{"formula": "m-ZrO2(-111) surface, modified from bare by replacing O with 2 Br (6.8 nm⁻²)", "case": "recoil ejection of ZrBr3 from the surface, ZrBr3 with 3 Zr-Br bonds to the surface given a translational kick straight out along the normal, its Zr starting 2.12 Å under the highest atom, in a 1.33 nm² cell at 0 K", "xc": "r²SCAN", "mean length of its Zr–Br bonds with the surface prior to the kick [Å]": 2.95, "mean Zr–Br bond distance within the group prior to the kick [Å]": 2.48, "net charge of the group from Bader analysis before the impulse [e]": 0.69, "Bader charge on the kicked Zr atom before the kick [e]": 2.17, "pre-recoil average Bader net charge of the bromine atoms bonded to it [e]": -0.65}